Computed values

Calculations on Cd migration by the vacancy mechanism in NiAl (Pm-3m) (on Ni's site, paired with a vacancy of Ni) with PBEsol on r²SCAN geometries (remark: the same calculation in r2SCAN missed its lab check; an upper bound) yield an activation energy of diffusion at a fixed vacancy concentration of 2.53 eV. With GGA-PBEsol, we obtain for the band of the Hf-Cl stretch of Cl bonded to Hf (mixed with the antisymmetric Hf-O stretch of OH bonded to two Hf; the higher in wavenumber of 2 such; one mode per cell) at the reacting site after the step O-HfCl3* + H2O → O-HfCl2(OH)* + HCl (earlier: HfCl4 binds at O-H and loses Cl as HCl) on amorphous HfO2 with 6.7 OH/nm² (A_cell = 1.2 nm²) (remark: not checked against measurements; one small patch, and a learned potential made the glass; the product may have lower forms; less sure, as it couples to atoms that were held; rough, from few k-points) an in-plane IR intensity per cell (x + y) of 9.3 km/mol. Calculations on F on O's site in amorphous Ga-Zn oxide (Ga:Zn = 2:1) (at an O site originally bonded to Ga at 1.81 Å, Ga at 1.88 Å, Zn at 1.99 Å) with r²SCAN (remark: a learned potential made the glass; not checked against measurements; one site in one model; includes a lasting rearrangement of the glass) yield a Fermi level, counted upwards from the conduction band minimum, at which the ion takes two electrons and parts into a neutral O vacancy and a distant ion (charge +1) of 0.22 eV. Calculations on an O atom (bonded to 1 Al at 1.94 Å, 1 Ga at 2.10 Å and 2 Hf at 2.27 to 2.28 Å; bonded to the added Al; 0.9 Å into the amorphous InGa3Zn2O8 from the interface) at Al on Ga's site with added H (charge +1; 1.4 Å into the amorphous InGa3Zn2O8 from the interface) in a stack of amorphous HfO2 on an amorphous InGa3Zn2O8 substrate with HSE (remark: one small model of the interface) yield a net charge on O from ground-state IAO population analysis of -0.83 e.